MgO$_{6}$Sn$_{5}$ [P4mm]
functional: PBE+D3(BJ)
calculated lowest direct bandgap: 1.549 eV